Computed values

r2SCAN ΔSCF gives a Ga atom (with a share of the trapped electrons; neighbours O at 1.88, 1.90, 2.05 and 2.16 Å; nearest metal Zn at 2.91 Å; 1.86 Å from the defect) at an O vacancy (charge 0; the missing O was bonded to 1 In, 1 Ga and 1 Zn; nearest metals Zn at 1.6 Å, Ga at 1.9 Å, In at 1.9 Å, Ga at 2.6 Å and Ga at 3.0 Å) in am-InGaZnO4 (remark: not checked against measurements; a learned potential made the glass) a Ga 2p core-level binding energy shift relative to the Ga average in the defect-free film of -0.53 eV.
HSE06 ΔSCF on r2SCAN geometries predicts that a fluorine-on-oxygen substitution in β-gallium oxide in C2/m (charge +1, on the O site with 3 Ga at 1.84 to 1.94 Å, atom: Ga with 3 O at 1.80 to 1.82 Å and 1 F at 1.93 Å, 1.9 Å from the defect) (remark: such values missed their lab check, which had only other elements) has a Ga 2p core-level shift relative to the same site in the perfect crystal of 1.02 eV and a Ga 2p XPS chemical shift vs. the mean of all gallium sites in the defect-free crystal of 1.07 eV.
r2SCAN ΔSCF predicts that an arsenic-on-nitrogen substitution adjacent to the gallium self-interstitial in gallium nitride (GaN) (charge +1, atom: Ga with 2 N at 1.96 to 1.97 Å, 3 Ga at 2.15 to 2.67 Å and 1 As at 2.43 Å, part of the defect) (remark: such values missed their lab check, which had only other elements) has a Ga 2p core-level binding energy shift from the defect-free crystal of 0.40 eV, an initial-state Ga 2p binding-energy shift with respect to the pristine crystal of 0.97 eV and a final-state contribution to the Ga 2p core-level shift relative to the perfect crystal of -0.57 eV.